Q: What does r2SCAN give for an α-In₂Se₃-type monolayer of AlGaS₂Se with S-Al-Se-Ga-S stacking from the bottom (geometry optimized from a polar guess, CN 4 metal at the bottom and CN 6 metal at the top) (remark: not checked against measurements; another form is lower than the polar one)?
A: The valence band edge E_v relative to the vacuum above the top surface is -6.487 eV and the CBM energy referenced to the top-surface vacuum level is -5.138 eV.

Task: estimate the DD-PBE0 on HSE06 geometries result for B on Si's site next to Mg on Si's site in 4H-SiC (P63mc) (4H polytype, charge -1, spin 1, on the quasi-cubic site of Si and the quasi-cubic site of Si, about C1 symmetry, nucleus: Mg with 4 C at 2.08 to 2.16 Å, part of the defect, 2.16 Å from the atom with the most spin) (remark: the ground state is unsure).
Answer: magnesium-25 quadrupole coupling constant eQV_zz/h -12.2 MHz and Voronoi atomic spin population ρ 0.108 electrons